An ordered monolayer of the carboxylic acid C13H26O2 (R-COOH → RCOO* + ½ H2, R = dodecyl) on clean iridium (111) surface (molecules packed at 4.49 per nm², 2 to a cell) was studied in optB88-vdW on rev-vdW-DF2 geometries (remark: not checked against measurements; noisy by about 0.05 eV), where its work function Φ of the uncoated substrate equals 5.77 eV.

Within r2SCAN+rVV10 on rev-vdW-DF2 geometries, an ordered monolayer of the carboxylic acid C7H6O2 (R-COOH → RCOO* + ½ H2, R = phenyl) on Ta-terminated (0001) face of θ-TaN (molecules packed at 3.84 per nm², 2 to a cell) (remark: not checked against measurements) is found to have a work function Φ of the uncoated substrate of 5.24 eV.

An ordered monolayer of the amine C8H19N (R-NH2 → RNH2*, R = octyl) on clean copper (110) surface (molecules packed at 3.72 per nm², 1 to a cell) was studied in optB88-vdW on rev-vdW-DF2 geometries (remark: not checked against measurements; noisy by about 0.05 eV), where its work function Φ of the uncoated substrate equals 4.75 eV.

An ordered monolayer of the thiol C12H26S (R-SH → RS* + ½ H2, R = dodecyl) on bare W₂N(001) crystallizing in the tetragonal β-Mo₂N type (molecules packed at 3.64 per nm², 2 to a cell) was studied in rev-vdW-DF2 (remark: not checked against measurements), where its work function Φ of the uncoated substrate equals 4.23 eV.

An ordered monolayer of the sulfonic acid C10H5F17O3S (R-SO3H → RSO3* + ½ H2, R = 1H,1H,2H,2H-perfluorodecyl) on clean ruthenium (0001) surface (molecules packed at 2.27 per nm², 1 to a cell) was studied in optB88-vdW on rev-vdW-DF2 geometries (remark: not checked against measurements; noisy by about 0.05 eV), where its work function Φ of the uncoated substrate equals 5.32 eV.

An ordered monolayer of the carboxylic acid C7H5F9O2 (R-COOH → RCOO* + ½ H2, R = 1H,1H,2H,2H-perfluorohexyl) on clean rhodium (111) surface (molecules packed at 2.68 per nm², 1 to a cell) was studied in optB88-vdW on rev-vdW-DF2 geometries (remark: not checked against measurements; noisy by about 0.05 eV), where its work function Φ of the uncoated substrate equals 5.46 eV.

An ordered monolayer of the sulfonic acid C4H10O3S (R-SO3H → RSO3* + ½ H2, R = butyl) on clean gold (111) surface (molecules packed at 3.92 per nm², 2 to a cell) was studied in optB88-vdW on rev-vdW-DF2 geometries (remark: not checked against measurements; noisy by about 0.05 eV; without the herringbone reconstruction), where its work function Φ of the uncoated substrate equals 5.51 eV.

An ordered monolayer of the carboxylic acid C19H38O2 (R-COOH → RCOO* + H*, R = octadecyl, H* on a surface anion) on clean RuO₂(110) (molecules packed at 3.4 per nm², 2 to a cell) was studied in optB88-vdW on rev-vdW-DF2 geometries (remark: not checked against measurements; r2SCAN+rVV10's magnetism here may be an artefact; noisy by about 0.05 eV), where its work function Φ of the uncoated substrate equals 5.76 eV.

Within r2SCAN+rVV10 on rev-vdW-DF2 geometries, an ordered monolayer of the amine C4H11N (R-NH2 → RNH2*, R = butyl) on clean aluminum (111) surface (molecules packed at 3.63 per nm², 1 to a cell) (remark: not checked against measurements) is found to have a work function Φ of the uncoated substrate of 4.17 eV.

An ordered monolayer of the thiol C12H10S (R-SH → RS* + ½ H2, R = biphenyl-4-yl) on clean RuAl(110) (molecules packed at 3.19 per nm², 2 to a cell) was studied in optB88-vdW on rev-vdW-DF2 geometries (remark: not checked against measurements; r2SCAN+rVV10's magnetism here may be an artefact; noisy by about 0.05 eV), where its work function Φ of the uncoated substrate equals 4.92 eV.

An ordered monolayer of the phosphonic acid C11H26NO3P (R-PO(OH)2 → RPO3H* + ½ H2, R = 11-aminoundecyl) on clean platinum (111) surface (molecules packed at 5 per nm², 1 to a cell) was studied in BEEF-vdW on rev-vdW-DF2 geometries (remark: not checked against measurements), where its work function Φ of the uncoated substrate equals 5.92 eV.

An ordered monolayer of the carboxylic acid C5H10O2 (R-COOH → RCOO* + ½ H2, R = butyl) on bare WC(0001), ending in W (molecules packed at 4.55 per nm², 1 to a cell) was studied in r2SCAN+rVV10 on rev-vdW-DF2 geometries (remark: not checked against measurements), where its work function Φ of the uncoated substrate equals 5.15 eV.

Within BEEF-vdW on rev-vdW-DF2 geometries, an ordered monolayer of the carboxylic acid C3H6O2 (R-COOH → RCOO* + ½ H2, R = ethyl) on clean tantalum (110) surface (molecules packed at 5.21 per nm², 2 to a cell) (remark: not checked against measurements) is found to have a work function Φ of the uncoated substrate of 5.00 eV.